Calculated properties

## the aqueous cleavage of the Sn-O bond of SnF3-OSi(OH)3 (a cluster model of a silicate of Sn) by HF, 3 further explicit waters, etchant at 1 mol/L, a path on which the metal first binds the new group
PBE0-D3(BJ)/SMD//B3LYP-D4 results
remark: this method missed its lab check; the metal has fewer neighbors than in many solids, so may react far more easily than its film; the metal may hold too few waters; ωB97M-V's barriers on metals are below measured ones; forms with a further bridge, which can be much lower, were left out
maximum Gibbs energy rise from the reactants or any minimum to a later transition state at 25 °C: 60.4 kJ/mol
base-10 logarithm of the per-bond Eyring rate in s⁻¹ at 25 °C and an etchant concentration of 1 mol L⁻¹: 2.2